First-principles data

AgNa2Sb in Cmcm was studied in r2SCAN, where its largest principal value of the r2SCAN BTE lattice thermal conductivity tensor at 300 K equals 1.64 W/m-K.
chalcopyrite GaAgSe2 was studied in r2SCAN, where its largest principal value of the r2SCAN BTE lattice thermal conductivity tensor at 300 K equals 0.85 W/m-K.
MnMg3Te4 in P-43m (temperature: 300, grain: 50) was studied in r2SCAN (remark: without scattering by spins), where its largest principal value of the r2SCAN BTE lattice thermal conductivity tensor at 300 K equals 12.49 W/m-K, its mean κ_lat at 300 K with no phonon–isotope scattering (r2SCAN phonon BTE) equals 12.89 W/m-K, its lattice thermal conductivity κ_a at 300 K from r2SCAN BTE calculations equals 12.49 W/m-K, its lattice contribution to the thermal conductivity along b at 300 K (Boltzmann transport, r2SCAN meta-GGA) equals 12.49 W/m-K and its lattice thermal conductivity along the c axis at 300 K (BTE, r2SCAN) equals 12.49 W/m-K.
Nb3NaO8 in P2_1/c was studied in r2SCAN, where its largest principal value of the r2SCAN BTE lattice thermal conductivity tensor at 300 K equals 4.19 W/m-K.
ZnMg3O4 in Cm was studied in r2SCAN, where its largest principal value of the r2SCAN BTE lattice thermal conductivity tensor at 300 K equals 41.41 W/m-K.
Within r2SCAN, InSc3Na4Si8O24 in P2 is found to have a largest principal value of the r2SCAN BTE lattice thermal conductivity tensor at 300 K of 5.76 W/m-K.
Al2Se3O12 in R-3 was studied in r2SCAN, where its largest principal value of the r2SCAN BTE lattice thermal conductivity tensor at 300 K equals 2.53 W/m-K.
CuPt-ordered InGaP2 in R3m was studied in r2SCAN, where its largest principal value of the r2SCAN BTE lattice thermal conductivity tensor at 300 K equals 45.74 W/m-K and its r2SCAN isotope effect P = (κ_pure − κ_nat)/κ_nat on the lattice thermal conductivity at 300 K equals 2.68 %.
Zn2MgAs2 in P-3m1 (temperature: 300) was studied in r²SCAN+rVV10, where its largest principal value of the r2SCAN BTE lattice thermal conductivity tensor at 300 K equals 3.18 W/m-K, its mean κ_lat at 300 K with no phonon–isotope scattering (r2SCAN phonon BTE) equals 2.84 W/m-K, its four-phonon (4ph) share of scattering among the phonons responsible for heat transport at 300 K from the Peierls–Boltzmann equation in r2SCAN equals 11.1 %, its Λ_50 at 300 K (phonon BTE, r2SCAN) equals 14.5 nm, its lattice thermal conductivity κ_a at 300 K from r2SCAN BTE calculations equals 3.18 W/m-K and its lattice contribution to the thermal conductivity along b at 300 K (Boltzmann transport, r2SCAN meta-GGA) equals 3.18 W/m-K.
CaGe4O9 in C2 was studied in r2SCAN, where its largest principal value of the r2SCAN BTE lattice thermal conductivity tensor at 300 K equals 7.72 W/m-K.
chalcopyrite CdGeP2 in I-42d was studied in r2SCAN, where its largest principal value of the r2SCAN BTE lattice thermal conductivity tensor at 300 K equals 13.97 W/m-K.
Within r2SCAN, scheelite-type ThGeO4 is found to have a largest principal value of the r2SCAN BTE lattice thermal conductivity tensor at 300 K of 9.22 W/m-K.
GaDy3Te2 in C2/m (temperature: 300) was studied in r2SCAN (remark: without scattering by electrons; metallic, and in good metals electrons carry most of the heat; the lattice part leaves out scattering by electrons, so may be too high), where its largest principal value of the r2SCAN BTE lattice thermal conductivity tensor at 300 K equals 8.74 W/m-K, its mean κ_lat at 300 K with no phonon–isotope scattering (r2SCAN phonon BTE) equals 8.06 W/m-K, its lattice thermal conductivity κ_a at 300 K from r2SCAN BTE calculations equals 8.68 W/m-K, its lattice contribution to the thermal conductivity along b at 300 K (Boltzmann transport, r2SCAN meta-GGA) equals 7.38 W/m-K and its lattice thermal conductivity along the c axis at 300 K (BTE, r2SCAN) equals 8.00 W/m-K.
B-Nb2O5 in C2/c was studied in r2SCAN, where its largest principal value of the r2SCAN BTE lattice thermal conductivity tensor at 300 K equals 8.22 W/m-K.
chalcopyrite CuAlS2 in I-42d was studied in r²SCAN+rVV10, where its largest principal value of the r2SCAN BTE lattice thermal conductivity tensor at 300 K equals 7.72 W/m-K.
Mg2GeSiP4 in I-4 was studied in r2SCAN, where its largest principal value of the r2SCAN BTE lattice thermal conductivity tensor at 300 K equals 22.00 W/m-K.
Within r2SCAN, GaHo3O6 in Cmc2_1 is found to have a largest principal value of the r2SCAN BTE lattice thermal conductivity tensor at 300 K of 7.51 W/m-K.
SnCdCu2SeS3 in Cm was studied in r2SCAN, where its largest principal value of the r2SCAN BTE lattice thermal conductivity tensor at 300 K equals 5.80 W/m-K.
Within r2SCAN, ZnInAsSe in R3m is found to have a largest principal value of the r2SCAN BTE lattice thermal conductivity tensor at 300 K of 9.24 W/m-K.
Within r²SCAN+rVV10, Cd5TeS4 in I-4 (temperature: 300) is found to have a largest principal value of the r2SCAN BTE lattice thermal conductivity tensor at 300 K of 5.00 W/m-K, a mean κ_lat at 300 K with no phonon–isotope scattering (r2SCAN phonon BTE) of 4.79 W/m-K, a four-phonon (4ph) share of scattering among the phonons responsible for heat transport at 300 K from the Peierls–Boltzmann equation in r2SCAN of 21.8 %, a Λ_50 at 300 K (phonon BTE, r2SCAN) of 145.0 nm, a lattice thermal conductivity κ_a at 300 K from r2SCAN BTE calculations of 5.00 W/m-K and a lattice contribution to the thermal conductivity along b at 300 K (Boltzmann transport, r2SCAN meta-GGA) of 5.00 W/m-K.
Within r2SCAN, hexagonal ZnS is found to have a largest principal value of the r2SCAN BTE lattice thermal conductivity tensor at 300 K of 37.89 W/m-K.
Cd3SeS2 in Cmc2_1 (temperature: 300) was studied in r²SCAN+rVV10, where its largest principal value of the r2SCAN BTE lattice thermal conductivity tensor at 300 K equals 6.19 W/m-K, its mean κ_lat at 300 K with no phonon–isotope scattering (r2SCAN phonon BTE) equals 5.71 W/m-K, its four-phonon (4ph) share of scattering among the phonons responsible for heat transport at 300 K from the Peierls–Boltzmann equation in r2SCAN equals 35.5 %, its Λ_50 at 300 K (phonon BTE, r2SCAN) equals 152.2 nm, its lattice thermal conductivity κ_a at 300 K from r2SCAN BTE calculations equals 5.45 W/m-K and its lattice contribution to the thermal conductivity along b at 300 K (Boltzmann transport, r2SCAN meta-GGA) equals 5.23 W/m-K.
Within r²SCAN+rVV10, CdCu2GeTe3Se in Cm is found to have a largest principal value of the r2SCAN BTE lattice thermal conductivity tensor at 300 K of 4.52 W/m-K.
Within r²SCAN+rVV10, SiAsS in P-1 is found to have a largest principal value of the r2SCAN BTE lattice thermal conductivity tensor at 300 K of 19.64 W/m-K.
karrooite (Ti2MgO5) was studied in r2SCAN, where its largest principal value of the r2SCAN BTE lattice thermal conductivity tensor at 300 K equals 10.85 W/m-K.
Within r2SCAN, ZnMg3Te4 in I-42m (temperature: 300) is found to have a largest principal value of the r2SCAN BTE lattice thermal conductivity tensor at 300 K of 12.16 W/m-K, a mean κ_lat at 300 K with no phonon–isotope scattering (r2SCAN phonon BTE) of 12.56 W/m-K, a four-phonon (4ph) share of scattering among the phonons responsible for heat transport at 300 K from the Peierls–Boltzmann equation in r2SCAN of 17.1 %, a Λ_50 at 300 K (phonon BTE, r2SCAN) of 234.8 nm, a lattice thermal conductivity κ_a at 300 K from r2SCAN BTE calculations of 12.16 W/m-K and a lattice contribution to the thermal conductivity along b at 300 K (Boltzmann transport, r2SCAN meta-GGA) of 12.16 W/m-K.
Within r2SCAN, MgSb2O4 in P4_2/mbc is found to have a largest principal value of the r2SCAN BTE lattice thermal conductivity tensor at 300 K of 6.24 W/m-K.
Within r2SCAN, CeBa6O8 in Fm-3m is found to have a largest principal value of the r2SCAN BTE lattice thermal conductivity tensor at 300 K of 1.76 W/m-K.
Within r2SCAN, K5NbO5 in Pbcm is found to have a largest principal value of the r2SCAN BTE lattice thermal conductivity tensor at 300 K of 1.12 W/m-K.
AlLu3O6 in R-3 was studied in r2SCAN, where its largest principal value of the r2SCAN BTE lattice thermal conductivity tensor at 300 K equals 11.96 W/m-K.
Within r2SCAN, Cd4SrO5 in I4/m is found to have a largest principal value of the r2SCAN BTE lattice thermal conductivity tensor at 300 K of 4.94 W/m-K.
In the lab, CdTe (F-43m) shows a thermal conductivity of 6.3 W/(m K). Within r²SCAN+rVV10, zinc-blende CdTe in F-43m (temperature: 300) is found to have a largest principal value of the r2SCAN BTE lattice thermal conductivity tensor at 300 K of 5.58 W/m-K, a mean κ_lat at 300 K with no phonon–isotope scattering (r2SCAN phonon BTE) of 5.72 W/m-K, a four-phonon (4ph) share of scattering among the phonons responsible for heat transport at 300 K from the Peierls–Boltzmann equation in r2SCAN of 35.1 %, a Λ_50 at 300 K (phonon BTE, r2SCAN) of 158.0 nm, a lattice thermal conductivity κ_a at 300 K from r2SCAN BTE calculations of 5.58 W/m-K and a lattice contribution to the thermal conductivity along b at 300 K (Boltzmann transport, r2SCAN meta-GGA) of 5.58 W/m-K.